[HSE] CsRbN3I (No. 90): E_mix (ref. Rb2N3I and Cs2N3I, both P4/mbm) = 5.176 meV atom⁻¹